Simulation summary

AlInSc (space group No. 216) by GGA-PBEsol -> density of states within about 0.2 eV of the Fermi level 0.669 states/eV per atom, mean Fermi velocity 4.234 10⁵ m/s, shear modulus (Hill average) 36.93 GPa, Young's modulus (Hill average) 93.24 GPa, elastic constant C11 109.9 GPa, elastic constant C12 43.12 GPa
Ag$_{2}$Cu$_{2}$SbSn (space group No. 99) by GGA-PBEsol -> energy of formation 0.05 eV/atom
Al$_{2}$RuTi (space group No. 216) by PBEsol+DMFT -> largest lasting moment of a d shell in the paramagnet 0.042 μB, largest instantaneous moment of a d shell 1.615 μB
N$_{6}$Zn (space group No. 14), +0.75% uniaxial strain along [010] by PET-OMAD-S+D3(BJ) (machine-learned potential) -> lowest optical phonon at the zone centre (negative if imaginary) 29.88 cm⁻¹
Mn2CoAl (space group F-43m) by GGA-PBEsol (remark: doubtful) -> volume 11.2 Å³/atom
Ba$_{2}$Br$_{3}$H$_{3}$O$_{3}$Sr (space group No. 146), -1% uniaxial strain along [11-20] by r²SCAN -> energy relative to the unstrained cell 0.252 meV/atom, uniaxial stress, positive in tension -0.373 GPa
CoMn$_{2}$Pd$_{3}$Ti$_{3}$Zr$_{3}$ (space group No. 35) by HSE -> theoretical band gap 0.00 eV
Br$_{2}$ClNbO (space group No. 5), -2.4% uniaxial strain along [100], other dimensions held by rVV10 -> energy relative to the unstrained cell 1.399 meV/atom, uniaxial stress, positive in tension -0.783 GPa
CoIrNb (space group No. 194) by DFT-LDA (remark: without LO-TO splitting) -> top optical phonon 262 cm-1
orthorhombic bismuth metasilicate (space group No. 36), -2% uniaxial strain along [100] by optB88-vdW -> energy relative to the unstrained cell 1.861 meV/atom, uniaxial stress, positive in tension -2.053 GPa
zinc hexafluorotitanate (space group No. 225), +3% biaxial strain in the (001) plane by PET-MAD-S 1.6 (machine-learned potential) -> energy relative to the unstrained cell 15.03 meV/atom, mean in-plane stress, positive in tension 4.967 GPa
CuGa$_{3}$P$_{2}$S$_{2}$ (space group No. 115) by SG4 -> hole mass (harmonic mean over directions) 0.338 m_e, shear modulus (Hill average) 42.24 GPa, Young's modulus (Hill average) 109.0 GPa, elastic constant C11 155.8 GPa, elastic constant C12 38.24 GPa
SnGe2Pb2 (space group Cm) by DFT-LDA -> density of states within about 0.2 eV of the Fermi level 0.107 states/eV per atom
Mo$_{2}$PSi (space group No. 31) by r2SCAN+SOC -> density of states within about 0.2 eV of the Fermi level 0.543 states/eV per atom
HgW$_{8}$ (space group No. 139) by PET-MAD-S 1.6 (machine-learned potential) -> shear modulus (Hill average) 96.17 GPa, Young's modulus (Hill average) 254.5 GPa, elastic constant C11 311.3 GPa, elastic constant C12 221.9 GPa, elastic constant C13 168.9 GPa, elastic constant C33 419.7 GPa
Cs$_{2}$ORb$_{4}$Te$_{2}$ (space group No. 12) by HSE -> theoretical band gap 2.51 eV